Calculated properties

antifluorite lithium oxide (at 10 GPa) was studied in GLLB-SC, where its calculated smallest direct gap equals 9.980 eV.